Task: estimate the DFT (PBEsol) result for the (010) Na<sub>3</sub>LiWO<sub>5</sub> surface (#2) (film thickness 11.4 Å).
Answer: electron affinity 1.30 eV

Q: What does DFT (LDA) give for the (100) SnSe<sub>3</sub> surface (#11) (film thickness 16.8 Å) (remark: doubtful: the gap is so narrow that the bands may be crossed or inverted)?
A: The theoretical band gap is 0.10 eV.

Q: What does DFT (r2SCAN) give for Zr<sub>3</sub>Ni<sub>4</sub>Si<sub>2</sub> (#157)?
A: The lattice constant a is 6.327 Å and the lattice constant c is 3.824 Å.

Task: estimate the DFT (r2SCAN) result for Pt substituting for Al in purple plague (AuAl2) (Fm-3m) (1 in 16).
Answer: substitution energy 0.84 eV